DFT results

At the DFT (r2SCAN) level, an O atom (bonded to 1 In, 1 Ga and 1 Zn; 2.74 Å from the defect) at an O vacancy (charge +2; the missing O was bonded to 1 In and 2 Ga; nearest metals In at 2.1 Å, Ga at 2.6 Å, Ga at 2.7 Å, Ga at 2.8 Å and Zn at 3.0 Å) in glassy InGaZnO<sub>4</sub> (remark: such values missed their lab check; a learned potential made the glass; includes a lasting rearrangement of the glass) shows a ¹⁷O quadrupole coupling C_Q (eQV_zz/h) of 5.96 MHz and an EFG tensor asymmetry of 0.46.

According to RPBE-D3//r2SCAN+rVV10, OH adsorbed on α-cristobalite SiO2(101) with 4.9 Si-CH3 per nm² (coverage 0.61 per nm², intact) (remark: not checked against measurements; at best metastable, as a reacted form is lower in r2SCAN+rVV10) has an electronic adsorption energy ΔE<sub>ads</sub>, exothermic negative of -0.32 eV.

According to RPBE//rev-vdW-DF2, SiH3 adsorbed on Ru(0001) precovered with 1.9 acac per nm² (1.59 nm² cell, acac: acetylacetonate) (remark: the same calculation in rev-vdW-DF2 missed its lab check on clean surfaces; a bond is so stretched that an adsorbate may be little more than its pieces) has a ΔE<sub>form</sub> (ref. SiH<sub>4</sub>(g) and H<sub>2</sub>(g)) of -1.50 eV.

At the r2SCAN+rVV10 level, an isolated slab with 8 metal-atom layers built from bulk P42/nmc HfO<sub>2</sub> in the (112) orientation (indexed on a 3.6 × 3.6 × 5.2 Å cell, with 1 × (3 O replaced by 2 N) on each face per 36 Å² cell) (remark: not checked against measurements; the film left that phase as it relaxed, and what it became depends on the search) shows a bulk-referenced out-of-plane strain between cation planes 7 and 8 (labeled from the higher-vacuum-level side) of -18.2 %.